At the r2SCAN level, Y2CoPt4Ge3 (space group P-4m2, no. 115) shows a number of electrons in occupied 4d states per Y atom of 2.0, a centre of gravity of the occupied Y 4d states with respect to the Fermi energy of -2.81 eV, a number of electrons in occupied 3d states per Co atom of 7.6, a centre of gravity of the occupied Co 3d states with respect to the Fermi energy of -2.92 eV, a number of electrons in occupied 5d states per Pt atom of 9.0 and a centre of gravity of the occupied Pt 5d states with respect to the Fermi energy of -4.12 eV.
At the r2SCAN level, Mg3Ag2Au (space group P4/mmm, no. 123) shows a shear modulus of 33.8 GPa, a Young modulus of 88.5 GPa, a Poisson's ratio ν of 0.31, a ρ of 7.53 g/cm³, a hydrostatic bulk modulus of 76.8 GPa and a universal elastic anisotropy (AU) of 2.1.